First-principles data

At the DFT (r2SCAN) level, AuCaIn2 (Cmcm, No. 63) shows an absolute value of eQV_zz/h at the gold nucleus of 84.1 MHz and a highest ν_NQR(Au) of 43.6 MHz. At the HSE06+SOC level, AgPSe3 (C2/m, No. 12) shows an intrinsic electrical conductivity in the most conductive direction divided by the relaxation time at 900 K of 0.0022 ×10¹⁸ per Ω m s, a second-highest principal conductivity over scattering time at 900 K without doping of 0.0011 ×10¹⁸ per Ω m s and a smallest eigenvalue of the σ/τ tensor at zero doping and 900 K of 0.0010 ×10¹⁸ per Ω m s. According to DD-RSH-CAM, N on Se's site in Cu2InBSe4 (I-4) has a transition level ε(0/-) measured from the VBM of 0.48 eV and a transition level ε(0/-) measured down from the CBM of 1.64 eV. At the DFT (r2SCAN) level, AuCuNiZn (Pmmm, No. 47) shows an electric field gradient Vzz at Au of 14.4 ×10²¹ V/m², an asymmetry parameter of the electric field gradient at Au of 0.71, an absolute value of eQV_zz/h at the gold nucleus of 191 MHz and a highest ν_NQR(Au) of 103 MHz. At the r2SCAN+rVV10 level, Pb2ZrTiO6(100) [perovskite (110)] on Sr2Ta2O7(010) shows an interfacial work of separation of 0.59 J m⁻² and a dipole-induced potential shift at the interface of -0.35 eV. According to HSE06+SOC, holes in BaBi2O6 (Fddd, No. 70) has a Seebeck coefficient (1e+18 cm⁻³ doping, 300 K) of 611 uV/K, a Seebeck coefficient (1e+19 cm⁻³ doping, 300 K) of 413 uV/K, a Seebeck coefficient (1e+20 cm⁻³ doping, 300 K) of 225 uV/K and a Seebeck coefficient (1e+21 cm⁻³ doping, 300 K) of 102 uV/K. According to r2SCAN with HSE06 band edges, a Ta interstitial (Ta_{i}) in LuO4Ta (I4_1/a, No. 88) (defect formation energy minimized over growth conditions) (remark: further charges may be stable; From another starting structure this defect rearranged the whole cell, so a lower form exists, its energies are upper limits, and its levels may be wrong) has a defect formation energy of the +1 charge state for EF at the valence band edge of 0.57 eV. At the DFT (r2SCAN) level, Cl2MgO8 (P2_1/c, No. 14) shows an rms atomic displacement of magnesium per Cartesian direction at 298 K of 0.100 angstrom, an rms atomic displacement of chlorine per Cartesian direction at 298 K of 0.099 angstrom and an rms atomic displacement of oxygen per Cartesian direction at 298 K of 0.136 angstrom. According to r2SCAN with HSE06 band edges, the Ti interstitial (Ti_{i}) in cassiterite (O2Sn) (defect formation energy minimized over growth conditions) (remark: further charges may be stable) has a defect formation energy of the +4 charge state for EF at the valence band edge of -5.88 eV and a defect formation energy of the +3 charge state for EF at the valence band edge of -3.75 eV. According to hybrid DFT (HSE06), Bi2DyNa3Se6 (C2/m, No. 12) (remark: 4f levels left out) has a calculated energy gap including spin-orbit interaction of 1.77 eV and a calculated direct band gap with SOC of 2.04 eV. According to r2SCAN+SOC, electrons in OZn (P6_3mc, No. 186) has a Seebeck coefficient (1e+20 cm⁻³ doping, 600 K) of -62 uV/K. According to DFT (r2SCAN), the 193Ir Mössbauer spectrum of HfIrZr2 (I-42m, No. 121) has a quadrupolar splitting for Ir of 4.07 mm/s, an electric field gradient Vzz at Ir of 24.4 ×10²¹ V/m² and an asymmetry parameter of the electric field gradient at Ir of 0.72.